{"compound": "Ir₇Pt", "space_group": "Cmmm, no. 65", "system": "Co substituting for Pt, on 1 of 4 sublattice sites", "method": "GGA-PBEsol", "substitution energy [eV]": -0.2}
{"compound": "BiSb₃STe₅", "space_group": "R3m, no. 160", "system": "Se substituting for Te (site 1 of 5), on 1 of 20 sublattice sites", "method": "PBE+D3(BJ)", "substitution energy [eV]": -0.2}
{"compound": "YSe", "space_group": "I4/mmm, no. 139", "system": "P substituting for Se, -2.4% biaxial strain in the (001) plane, 1/16 doping", "method": "GGA-PBEsol", "substitution energy [eV]": -0.2}
{"compound": "TiMoRh₃Co₃", "space_group": "P4mm, no. 99", "system": "Ru substituting for Co (next to 4 Co, 4 Mo and 4 Rh), on 1 of 12 sublattice sites", "method": "r2SCAN meta-GGA", "substitution energy [eV]": -0.1}
{"compound": "CsCaH3", "space_group": "R-3m", "system": "Na substituting for Ca, under -1% of biaxial strain in the (111) plane (on the ordered crystal's own axes), 1 in 7", "method": "AM05", "remark": "doubtful: it includes the strain energy of another functional's geometry", "substitution energy [eV]": 3.5}
{"compound": "MgCuAl₂", "space_group": "Cmcm, no. 63", "system": "Co substituting for Cu, on 1 of 8 sublattice sites", "method": "GGA-PBEsol", "substitution energy [eV]": -0.4}
{"compound": "WMoSe4", "system": "Sb substituting for W in a sheet, 1 in 6", "method": "GGA-PBE", "substitution energy [eV]": 4.0}
{"compound": "CuSi₂P₃", "space_group": "P3m1, no. 156", "system": "As substituting for P (next to 4 Si), on 1 of 12 sublattice sites", "method": "MACE-MPA-0 (machine-learned potential)", "substitution energy [eV]": 0.1}
{"compound": "Sc₄InN₅", "space_group": "C2/m, no. 12", "system": "Se substituting for N (next to 2 In and 4 Sc), on 1 of 15 sublattice sites", "method": "PET-OMat-S (machine-learned potential)", "substitution energy [eV]": 2.6}
{"compound": "K₂WCl₆", "space_group": "Fm3̄m, no. 225", "system": "Cs substituting for K, on 1 of 8 sublattice sites", "method": "PET-MAD-S 1.6 (machine-learned potential)", "substitution energy [eV]": -0.3}
{"compound": "TiNbCN", "space_group": "R3m, no. 160", "system": "Mo substituting for Ti, on 1 of 7 sublattice sites", "method": "GGA-PBE", "substitution energy [eV]": 2.4}
{"compound": "SrPt₂", "space_group": "Fd3̄m, no. 227", "system": "Pd substituting for Pt, on 1 of 16 sublattice sites", "method": "GGA-PBE", "substitution energy [eV]": 0.3}
{"compound": "SiGe", "space_group": "R3̄m, no. 166", "system": "P substituting for Ge (next to 4 Ge), on 1 of 16 sublattice sites", "method": "GGA-PBE", "substitution energy [eV]": 0.4}
{"compound": "Sc₂InGaO₆", "space_group": "R3, no. 146", "system": "Cd substituting for Ga, on 1 of 4 sublattice sites", "method": "PET-OMat-S (machine-learned potential)", "substitution energy [eV]": 3.1}
{"compound": "Si₄C₃Ge", "space_group": "Amm2, no. 38", "system": "P substituting for Ge, on 1 of 4 sublattice sites", "method": "GGA-PBEsol", "substitution energy [eV]": -1.5}
{"compound": "Th4AsP3", "space_group": "Im-3m", "system": "Si substituting for As, 1 in 4", "method": "r2SCAN meta-GGA", "substitution energy [eV]": 1.8}
{"compound": "InGaSb2", "space_group": "Cm", "system": "Zn substituting for Ga (6-fold site), 1 in 8", "method": "r²SCAN+rVV10", "remark": "doubtful: it includes the strain energy of another functional's geometry", "substitution energy [eV]": 0.1}
{"compound": "W₃MoTe₈", "space_group": "Pm, no. 6", "system": "As substituting for Te (site 8 of 8), on 1 of 16 sublattice sites", "method": "PET-OMat-S (machine-learned potential)", "remark": "doubtful: it includes the strain energy of another functional's geometry", "substitution energy [eV]": 0.6}
{"compound": "Ga₂NP", "space_group": "P3m1, no. 156", "system": "Ge substituting for P, on 1 of 9 sublattice sites", "method": "GGA-PBEsol", "substitution energy [eV]": 1.5}
{"compound": "Ga₃AlN₄", "space_group": "P3m1, no. 156", "system": "Si substituting for N (site 1 of 4), on 1 of 16 sublattice sites", "method": "GGA-PBE", "remark": "doubtful: it includes the strain energy of another functional's geometry", "substitution energy [eV]": 6.3}
{"compound": "MgCdS₂", "space_group": "R3̄m, no. 166", "system": "In substituting for Cd, on 1 of 7 sublattice sites", "method": "SevenNet-0 (machine-learned potential)", "substitution energy [eV]": 0.3}
{"compound": "PdNiSi", "space_group": "P31m, no. 157", "system": "Cu substituting for Si (next to 3 Ni and 6 Pd), on 1 of 9 sublattice sites", "method": "DFT-LDA", "substitution energy [eV]": 2.1}
{"compound": "Ta₆SnGe", "space_group": "Pm3̄, no. 200", "system": "As substituting for Ge, on 1 of 4 sublattice sites", "method": "PET-OMAD-S (machine-learned potential)", "substitution energy [eV]": 0.0}
{"compound": "LiPd2Sn", "space_group": "Fm-3m", "system": "Fe substituting for Pd, 1 in 16", "method": "AM05", "remark": "doubtful: it includes the strain energy of another functional's geometry", "substitution energy [eV]": 1.8}